With PBE0-1/3, we obtain for Cd4GeSiO8 [P2/m] (+0.8% biaxial strain in the (010) plane) a theoretical band gap of 3.8 eV.

With PET-MAD-S 1.6 (machine-learned potential), we obtain for Cu2HgPbS4 [#121] an elastic constant C44 of 28.74 GPa, a Poisson's ratio (Hill average) of 0.356, a longitudinal speed of sound in a polycrystal of 3.863 km/s, a transverse speed of sound in a polycrystal of 1.828 km/s and an elastic Debye temperature of 217.9 K.